Relaxed structures from a DFT study of an In vacancy near the interface of Al2O3 on cation-terminated In0.5Ga0.5As(001)

They can include metastable forms and reference structures, such as a clean host or a free molecule. Learned potentials proposed many of the starting structures, and made any amorphous part.

A periodic cell (Al116As96Ga56H4In55O196, charge -2, net moment 1 μB), relaxed in HSE06:
523
Lattice="11.849 11.7451 0 -11.849 11.7451 0 0.4268 0.5867 31.418" pbc="T T T"
In -5.34 5.66 0.042
In -5.332 17.415 0.043
Ga -2.782 3.146 0.09
O -3.986 10.582 0.149
O 7.884 10.605 0.142
In 0.521 11.845 0.105
In -11.336 11.85 0.142
Ga -2.756 14.896 0.082
Ga 2.662 3.312 0.274
In -0.445 6.594 0.285
Ga 2.696 15.072 0.26
In -0.431 18.452 0.328
In -5.716 11.8 0.489
In 6.15 11.815 0.479
Ga -8.92 9.187 0.887
Ga 2.937 9.154 0.856
Ga -2.884 9.265 0.86
Ga 8.978 9.304 0.891
As 4.411 4.751 1.524
As 4.377 16.532 1.529
As -1.578 4.689 1.67
As -4.173 13.552 1.653
As 7.647 13.569 1.671
As -1.572 16.487 1.651
As -4.316 7.466 1.774
As 1.56 7.451 1.816
As 1.71 13.422 1.843
As -4.301 19.223 1.777
As 1.688 1.697 1.88
As -1.281 10.76 1.882
As 10.543 10.821 1.924
As 4.445 10.617 2.018
As 1.5 19.345 1.962
As -7.43 10.659 2.061
In -5.872 15.032 3.069
In 0.065 14.988 3.112
In 5.925 15.035 3.069
In -0.055 3.111 3.234
Ga -2.952 6.052 3.249
Ga 3.099 6.056 3.213
Ga -2.799 12.107 3.228
Ga 3.087 17.879 3.205
In -5.846 8.976 3.294
In 6.028 8.979 3.325
In 0.104 9.091 3.312
Ga 9.078 12.215 3.318
Ga -2.907 17.864 3.275
Ga 3.031 12.086 3.41
Ga -8.861 12.117 3.495
In 0.094 21.079 3.527
As 1.7 4.57 4.621
As -4.18 10.529 4.626
As 7.675 10.536 4.636
As 1.696 16.393 4.639
As -4.325 4.62 4.691
As -1.518 7.55 4.676
As -7.517 7.631 4.748
As 4.351 7.582 4.732
As 4.484 13.549 4.718
As -7.314 13.574 4.706
As -1.508 13.593 4.708
As -4.282 16.389 4.691
As -1.535 19.386 4.721
As 1.702 10.527 4.792
As -1.37 1.632 4.927
As -10.23 10.836 5.106
Ga -2.87 3.142 6.085
In -5.865 6.14 6.149
In 0.125 6.069 6.102
Ga -2.858 9.053 6.132
In -5.783 11.99 6.121
In 6.077 11.99 6.122
In 0.065 12.052 6.147
In 0.127 17.922 6.115
Ga 3.033 3.135 6.179
In 5.993 6.124 6.168
Ga 3.049 9.062 6.242
Ga -8.828 9.16 6.229
Ga -2.891 14.983 6.194
Ga 3.057 14.97 6.156
Ga 9.025 9.162 6.251
As -10.223 13.195 7.341
As 10.505 10.765 7.376
As -1.504 4.624 7.575
As 4.395 4.644 7.624
As -4.226 7.587 7.608
As 1.663 7.562 7.635
As 7.592 7.617 7.615
As -1.511 10.543 7.606
As 4.447 10.556 7.63
As -4.227 13.465 7.639
As 1.686 13.492 7.623
As 7.624 13.455 7.636
As 4.403 16.428 7.641
As -1.49 16.456 7.612
As -7.348 10.54 7.651
As 1.664 19.385 7.658
In 0.096 2.997 8.892
Ga -2.833 6.103 9.047
Ga 9.038 11.89 8.991
Ga -8.814 12.021 9.006
In -0.041 20.927 8.967
Ga 3.033 6.088 9.089
In -5.802 9.046 9.103
In 0.067 9.056 9.069
In 5.999 9.052 9.106
Ga -2.861 11.997 9.099
Ga 3.057 12.012 9.08
In -5.842 14.942 9.085
In 6.019 14.927 9.059
In 0.08 14.962 9.082
Ga -2.871 17.915 9.076
Ga 3.034 17.901 9.081
As 1.624 4.574 10.454
As -4.225 4.668 10.529
As -10.19 10.527 10.486
As 1.659 10.536 10.532
As 7.618 10.513 10.546
As 10.343 13.417 10.512
As -7.447 13.467 10.529
As -4.229 16.427 10.54
As -1.494 19.368 10.54
As -1.499 7.57 10.557
As 4.403 7.552 10.561
As -4.215 10.517 10.575
As -1.491 13.47 10.569
As 4.413 13.489 10.555
As 1.666 16.444 10.557
As 4.434 19.319 10.565
Ga 2.995 20.796 11.935
Ga 3.022 3.203 11.957
In -5.791 6.127 12.04
In 0.106 6.072 11.998
In 6.044 6.132 12.05
Ga -2.87 9.021 12.025
Ga 3.002 9.024 11.96
Ga 8.955 9.028 12.01
In -5.811 12.035 11.987
In 0.094 11.993 12.048
In 6.056 12.027 11.982
In 11.947 11.981 12.004
Ga 9.013 14.938 11.959
Ga -2.86 14.972 12.003
Ga 3.034 14.97 11.986
In 0.085 17.913 12.041
As -7.453 10.504 13.344
As 4.397 10.504 13.342
As 1.653 1.79 13.46
As -1.484 4.627 13.511
As 4.407 4.641 13.458
As 1.653 7.593 13.507
As -1.523 10.484 13.489
As 10.323 10.486 13.47
As -4.228 13.536 13.47
As 7.634 13.534 13.459
As 1.658 13.55 13.478
As -1.483 16.403 13.524
As 4.425 16.399 13.476
As 1.671 19.384 13.533
As -4.193 7.565 13.566
As -4.201 19.314 13.568
Ga -8.774 12.008 14.748
Ga 3.079 12.005 14.753
Ga 3.056 6.104 14.917
In -5.861 9.13 14.862
In 5.986 9.131 14.866
Ga -2.862 12.028 14.882
Ga 8.993 12.023 14.871
Ga 3.058 17.863 14.923
Ga -2.817 6.048 15.047
In -0.028 8.973 15.02
In -5.88 14.933 14.971
In 5.987 14.929 14.969
In -0.039 20.743 15.026
In 0.091 3.207 15.056
In 0.085 14.972 15.065
Ga -2.83 17.804 15.059
As -10.253 10.698 16.213
As 1.595 10.69 16.207
As -4.4 10.752 16.299
As 7.45 10.755 16.296
As -7.333 13.22 16.328
As 4.52 13.224 16.326
As 4.5 7.563 16.363
As 4.507 19.312 16.369
As 1.763 4.689 16.475
As 10.371 13.342 16.469
As -1.481 13.351 16.472
As -4.218 16.279 16.516
As 7.644 16.277 16.514
As 1.765 16.444 16.481
As -1.45 7.435 16.66
As -1.452 19.188 16.663
Ga 2.9 9.048 17.405
Ga 2.902 20.797 17.405
Ga -3.087 9.1 17.484
Ga 8.758 9.104 17.485
Ga -8.767 14.653 17.633
Ga 3.079 14.655 17.63
In -5.431 6.44 17.783
In -5.438 18.188 17.786
In 0.416 0.512 17.993
In 0.414 12.255 17.991
Ga -2.985 14.567 17.994
Ga 8.874 14.563 17.991
O 1.541 7.991 18.164
O 1.543 19.74 18.166
In 0.497 6.184 18.28
In -5.752 12.138 18.268
In 6.098 12.138 18.266
In 0.493 17.936 18.288
O -4.457 8.149 18.387
O 7.385 8.152 18.388
O 1.632 2.124 18.592
O 1.629 13.869 18.59
O -3.998 13.238 18.93
O 7.855 13.237 18.925
H -2.207 3.699 19.02
O -7.503 15.078 18.954
O 4.343 15.079 18.951
H -2.217 15.451 19.021
O -9.001 10.014 19.09
O 2.845 10.01 19.088
O -3.074 10.148 19.111
O 8.773 10.149 19.113
O 3.396 6.02 19.522
O 3.392 17.764 19.521
Al 1.386 8.978 19.593
O -7.476 12.446 19.608
O 4.369 12.447 19.601
Al 1.387 20.729 19.593
Al -4.604 9.289 19.748
O -6.091 10.25 19.674
O 5.755 10.251 19.675
O 0.74 4.628 19.758
Al 4.6 4.836 19.797
Al 7.243 9.291 19.751
O 0.737 16.374 19.761
Al 4.597 16.582 19.794
O -5.76 17.575 19.786
O 6.085 17.576 19.782
O -0.302 9.352 19.857
O -0.19 11.779 19.917
O 11.666 11.775 19.919
O -0.303 21.095 19.855
Al 1.182 2.965 20.074
Al -1.633 10.636 20.119
Al 10.217 10.636 20.118
Al -7.776 10.788 20.143
Al 4.07 10.789 20.14
Al 1.179 14.71 20.073
O -0.032 6.966 20.466
O -0.035 18.709 20.467
Al -7.441 13.995 20.582
Al 4.408 13.995 20.577
Al -3.808 13.227 20.749
Al 8.045 13.226 20.744
O -0.345 2.502 20.836
O -0.348 14.25 20.836
O -5.542 13.963 20.907
O 6.308 13.96 20.897
Al 3.128 6.811 21.002
O 2.303 8.321 20.954
Al 3.126 18.558 21
O 2.301 20.068 20.954
O 2.63 2.937 21.094
O -2.247 12.233 21.108
O 9.606 12.234 21.105
O 2.628 14.683 21.093
Al 0.486 5.52 21.239
O -4.622 8.205 21.189
O 7.228 8.207 21.191
Al 0.482 17.264 21.244
Al -0.803 8.344 21.34
Al -0.803 20.09 21.34
Al -5.621 6.71 21.351
Al 6.231 6.71 21.353
O -2.227 9.529 21.398
O -7.066 15.773 21.384
O 4.785 15.771 21.38
O -2.225 21.277 21.399
O -3.244 14.843 21.505
O 8.608 14.842 21.498
Al -0.389 12.579 21.604
Al 11.465 12.577 21.602
O -8.626 10.63 21.798
O 3.221 10.631 21.794
O -4.467 11.944 21.93
O 7.386 11.943 21.924
Al -5.1 15.438 21.917
Al 6.745 15.435 21.906
Al -1.516 3.283 21.954
O 2.149 5.661 21.989
O 4.586 6.927 21.983
Al -1.518 15.031 21.956
O 2.147 17.409 21.991
O 4.584 18.676 21.981
O -0.856 4.913 22.23
O -7.506 12.948 22.18
O 4.344 12.946 22.173
O -0.861 16.661 22.238
O 6.968 17.186 22.349
Al 3.101 4.088 22.439
O -10.568 12.677 22.387
O 1.277 12.676 22.384
Al 3.097 15.833 22.44
O -4.886 17.189 22.36
O -1.917 7.392 22.472
Al -3.32 8.55 22.487
O 0.377 9.042 22.53
Al 2.193 9.256 22.466
O -1.915 19.14 22.472
Al -3.317 20.298 22.488
O 0.376 20.79 22.53
Al 2.191 21.003 22.468
Al -5.827 12.843 22.619
Al 6.024 12.841 22.611
Al -2.826 11.496 22.799
Al 9.027 11.497 22.795
Al -8.944 12.117 22.821
Al 2.905 12.12 22.815
O -0.94 11.432 22.993
O 10.912 11.435 22.993
O -0.806 2.347 23.28
O -0.81 14.088 23.278
O -5.282 14.442 23.362
O 6.569 14.441 23.351
Al -1.532 6.031 23.491
Al -1.541 17.782 23.499
O 1.644 3.749 23.614
O 2.923 8.106 23.625
O 1.636 15.497 23.612
O 2.917 19.853 23.629
O 4.191 4.762 23.701
O -3.261 9.961 23.652
O 8.594 9.966 23.652
O 4.185 16.512 23.696
Al 1.058 2.067 23.789
Al 3.847 6.568 23.806
O -4.215 7.69 23.829
Al -0.006 10.226 23.808
Al 1.057 13.812 23.786
Al 3.832 18.313 23.801
O -4.204 19.442 23.833
Al -0.007 21.971 23.81
Al -4.526 5.986 24.035
O -2.954 12.895 23.959
O 8.898 12.898 23.951
O 1.826 10.331 24.059
Al -4.554 17.747 24.051
O 1.825 22.077 24.062
O -2.861 5.181 24.245
O -2.874 16.936 24.253
O -0.065 6.362 24.445
O -5.63 12.21 24.386
O 6.222 12.211 24.377
O -9.021 13.028 24.366
O 2.829 13.037 24.357
O -0.073 18.107 24.455
Al -4.46 13.516 24.591
Al 7.392 13.518 24.58
Al 1.218 5.113 24.728
O 5.323 6.833 24.725
Al 1.21 16.856 24.731
O 5.296 18.567 24.74
Al -1.511 13.452 24.934
Al 10.339 13.45 24.932
Al -3.643 8.95 25.089
Al 2.433 8.978 25.086
Al 8.214 8.955 25.09
Al 2.429 20.724 25.091
O 0.271 1.462 25.242
O 2.66 5.953 25.243
O -0.792 9.572 25.235
O 0.269 13.207 25.239
Al -6.786 16.396 25.248
Al 5.06 16.439 25.25
O -5.029 16.54 25.249
O 6.824 16.55 25.243
O 2.652 17.696 25.245
O -0.791 21.318 25.238
O -5.464 9.561 25.395
O 6.391 9.566 25.394
O -2.344 7.58 25.552
O -2.339 19.327 25.561
Al -3.288 4.159 25.733
Al -0.419 7.779 25.705
Al -3.289 15.907 25.732
Al -0.42 19.524 25.717
O -1.579 3.383 25.818
O -1.579 15.13 25.817
Al -6.426 8.174 25.893
Al 5.433 8.178 25.891
Al -5.726 11.243 25.876
Al 6.124 11.248 25.87
Al -8.126 13.217 25.894
Al 3.727 13.235 25.883
O -3.968 14.273 26.038
O 7.881 14.273 26.028
O -7.204 14.783 25.974
O 4.64 14.81 25.969
O 1.275 8.324 26.205
O 3.758 8.765 26.204
O 1.273 20.071 26.213
O 3.753 20.512 26.212
O 1.066 4.318 26.312
O -2.069 12.267 26.309
O 9.78 12.268 26.303
O 1.06 16.065 26.317
O -7.231 11.828 26.55
O 4.621 11.843 26.539
O -3.227 9.721 26.677
O 8.628 9.722 26.678
Al -1.532 10.524 26.695
Al 10.32 10.527 26.699
Al 0.773 1.062 26.845
Al 0.774 12.81 26.842
O 4.549 5.375 26.895
O 4.538 17.139 26.907
Al 2.645 5.12 27.019
Al 2.635 16.872 27.023
Al -0.388 3.676 27.112
O -0.688 6.585 27.059
Al -2.452 6.679 27.062
O -5.265 7.498 27.09
O 6.598 7.488 27.08
O 0.283 11.192 27.062
O -9.424 13.243 27.132
O 2.426 13.25 27.121
Al -0.394 15.43 27.118
O -0.687 18.338 27.081
Al -2.451 18.427 27.071
O 0.282 22.936 27.071
O -4.862 12.072 27.23
O 6.99 12.073 27.224
O -3.135 5.088 27.259
O -3.129 16.831 27.263
Al -3.362 13.069 27.401
Al 8.487 13.074 27.398
Al 2.634 8.107 27.589
Al 2.629 19.859 27.6
Al -6.983 15.429 27.744
Al 4.862 15.442 27.74
O -0.267 2.074 27.883
O -0.265 13.824 27.882
O 1.944 6.471 27.974
Al -4.199 8.875 28.029
Al 7.655 8.876 28.026
O 1.939 18.221 27.986
Al 5.614 6.357 28.126
Al 5.601 18.116 28.14
O 3.121 3.828 28.208
O -0.996 9.473 28.204
O 3.115 15.576 28.21
O -0.998 21.221 28.21
O 4.192 7.575 28.399
O -5.775 9.731 28.444
O 6.074 9.72 28.42
Al -6.403 12.134 28.374
Al 5.453 12.145 28.364
O 4.183 19.336 28.419
Al 0.287 6.223 28.455
O -2.968 7.503 28.464
O -6.92 13.86 28.478
O 4.932 13.868 28.469
O -3.15 14.465 28.521
O 8.664 14.468 28.518
O -5.596 16.398 28.486
O 6.241 16.412 28.49
Al 0.284 17.981 28.483
O -2.964 19.25 28.475
Al 0.412 10.41 28.604
Al 0.409 22.158 28.616
O -0.066 4.511 28.695
O 2.006 9.54 28.673
Al -3.859 16.016 28.736
Al 7.976 16.024 28.734
O -0.064 16.262 28.705
O 2.001 21.286 28.688
Al -8.749 13.716 28.774
Al 3.105 13.716 28.76
O -2.571 12.126 28.879
O 9.287 12.131 28.871
O 3.746 11.919 29.139
O -8.107 11.916 29.152
Al -1.164 13.106 29.269
Al 10.698 13.097 29.279
Al -6.634 8.592 29.441
Al 5.221 8.581 29.418
Al -1.838 8.504 29.455
O -3.375 9.561 29.485
O 8.468 9.565 29.484
Al -1.841 20.261 29.466
O 6.202 7.135 29.75
O -0.378 7.216 29.678
O -0.02 11.745 29.734
O -0.371 18.978 29.713
O -0.015 23.489 29.75
O -5.651 7.145 29.759
Al -8.794 10.491 29.778
Al 3.064 10.49 29.759
Al -3.749 11.205 29.806
Al 8.11 11.213 29.803
O 6.539 12.046 29.845
O 1.726 2.136 29.92
O -5.314 12.052 29.855
O 1.736 13.873 29.911
Al 0.652 3.544 30.042
Al 0.669 15.288 30.038
O -3.545 4.795 30.446
O -3.531 16.532 30.448
O -0.953 2.686 30.554
O -7.649 9.393 30.604
O 4.209 9.389 30.574
O -0.936 14.428 30.557
H -7.733 14.985 30.704
H 4.152 14.985 30.705
O 1.505 4.658 31.074
O 1.526 16.387 31.08
O -1.414 8.795 31.184
O 2.18 10.779 31.244
O -1.412 20.59 31.189
O -9.677 10.789 31.258
